Crystal	Functional	Result
NC adsorbed on the Si-terminated 3C-SiC(111) surface at a strain of +2.5%	VASP (PBE)	E_graft -0.194 eV per site; ionisation potential 9.92 eV; electron affinity energy 8.72 eV
⅔ Br + ⅓ Cl on the Si face of 3C-SiC(111) at −2% strain	our DFT code (LDA)	E_graft -0.0498 eV per site; ionisation potential 6.31 eV; electron affinity energy 5.14 eV
−1.5%-strained (111)-oriented diamond with a mixed 2:1 fluorine/hydrogen termination	PBEsol	E_graft 0.705 eV per site
Si(111) surface with 2/3 ML of H and 1/3 ML of I at a strain of +0.5%	PBEsol	E_graft -0.267 eV per site
−2% strained Si(111) with a mixed 2:1 Cl/CN termination	our DFT code (LDA)	E_graft -0.478 eV per site; electron affinity energy 6.57 eV
Si(111) with mixed Br/CH3/H termination (1/3 ML each) under −2% strain	PBEsol	E_graft -0.162 eV per site
1:1:1 H/I/OLi-terminated 3C-SiC(111) (Si face, −0.5% strain)	PBEsol	E_graft -0.826 eV per site
C-face 3C-SiC(111) terminated with 2/3 H and 1/3 CF3 under +0.8% strain	PBEsol	E_graft 0.212 eV per site
⅔ N + ⅓ CH3 on the C face of 3C-SiC(111) at +2% strain	PBEsol	E_graft -0.274 eV per site
Ge(111) surface with 2/3 ML of H and 1/3 ML of Sb at a strain of +0.7%	PBEsol	E_graft -0.192 eV per site
⅔ H + ⅓ OH on diamond (111) at +1% strain	our DFT code (LDA)	E_graft 0.259 eV per site; ionisation potential 4.17 eV
C-face 3C-SiC(111) with a 1:1:1 mixed CCH/H/N termination	VASP (PBE)	E_graft -0.350 eV per site; ionisation potential 5.00 eV; electron affinity energy 3.65 eV
NC adsorbed on the Si-terminated 3C-SiC(111) surface at a strain of −3%	our DFT code (LDA)	E_graft -0.324 eV per site; ionisation potential 10.2 eV; electron affinity energy 9.10 eV
Si-face 3C-SiC(111) terminated with 2/3 H and 1/3 CCH under −2% strain	PBEsol	E_graft -0.0555 eV per site
⅓ F + ⅓ NH2 + ⅓ OLi on diamond (111) at +3% strain	PBEsol	E_graft 0.764 eV per site
⅔ H + ⅓ SH on Ge(111) at +1% strain	VASP (PBE)	E_graft -0.112 eV per site; ionisation potential 4.71 eV; electron affinity energy 4.70 eV
⅓ F + ⅓ H + ⅓ NH2 on the Si face of 3C-SiC(111) at −3% strain	VASP (PBE)	E_graft -0.491 eV per site; ionisation potential 5.17 eV; electron affinity energy 4.06 eV
⅔ NC + ⅓ P on the C face of 3C-SiC(111) at +2.5% strain	PBEsol	E_graft 0.515 eV per site
Si-face 3C-SiC(111) terminated with 2/3 H and 1/3 OH under −1% strain	our DFT code (LDA)	E_graft -0.296 eV per site
−1.5% strained Si(111) with a mixed 2:1 H/SH termination	PBEsol	E_graft -0.149 eV per site
Si(111) with mixed Br/H/OH termination (1/3 ML each) under −2% strain	VASP (PBE)	E_graft -0.404 eV per site; ionisation potential 4.94 eV; electron affinity energy 4.58 eV
Si(111) with mixed Br/H/SiH3 termination (1/3 ML each) under −1% strain	our DFT code (LDA)	E_graft -0.353 eV per site; ionisation potential 4.96 eV; electron affinity energy 4.58 eV
Si-terminated (111) surface of zinc-blende SiC with coverages θ_F = 2/3 and θ_OH = 1/3	PBEsol	E_graft -1.03 eV per site
⅔ CF3 + ⅓ As on Si(111) at +3% strain	VASP (PBE)	E_graft 0.377 eV per site; ionisation potential 6.25 eV
(111) diamond face strained by +3% with hydrogen on two thirds of its sites and NH2 on the rest	PBEsol	E_graft 0.316 eV per site
Si(111) surface functionalized with an equimolar mixed monolayer of Br, CN and OH	PBEsol	E_graft -0.438 eV per site
−0.5% strained Si-terminated 3C-SiC(111) surface functionalized with ⅔ CN and ⅓ Sb	PBEsol	E_graft 0.442 eV per site
Cl-terminated Si-face 3C-SiC(111)	PBEsol	E_graft -0.357 eV per site
C-polar 3C-SiC(111) surface with a mixed 2:1 H/Cl termination	PBEsol	E_graft 0.287 eV per site